DFT results

| Compound | Case | Functional | Remark | q for E_VBM ≤ EF ≤ E_CBM in a-InGaZn4O7 [e] |
|---|---|---|---|---|
| Al_Zn point defect close to the interface of amorphous Al2O3 on amorphous InGaZn4O7 | d = 6.9 Å from interface 2 into a-InGaZn4O7, local coordination 4 × O | DFT (r2SCAN) | one site in one model; shallow levels aren't counted | 1 |